Calculated properties

GGA-PBE gives Cr4GaAlC2 (No. 187) (biaxial ε∥ = +0.5%, (0001) plane) a volume of 11 Å³/atom. GGA-PBEsol gives Ni5Ge3 (No. 15) a lattice constant a of 10.69 Å, a lattice constant b of 6.656 Å, a lattice constant c of 6.286 Å, a density of 8.850 g/cm³, a mean distance to the nearest neighbour of 2.359 Å and a β of the conventional cell of 120.9 °.